amorphous mixed oxide of indium, gallium and zinc in the atomic proportions 1:1:2, O atom (bonded to 1 In, 1 Ga and 2 Zn; 3.03 Å from the defect) at interstitial H (charge -1; as H on metal; nearest metals Ga at 1.7 Å, Zn at 1.8 Å, Zn at 2.3 Å, Ga at 2.4 Å and Ga at 3.5 Å)
functional: r²SCAN
remark: such values missed their lab check; a learned potential made the glass; usually not the lowest form at this charge
¹⁷O quadrupole coupling C_Q (eQV_zz/h): 3.38 MHz
asymmetry parameter of the nuclear quadrupole interaction: 0.38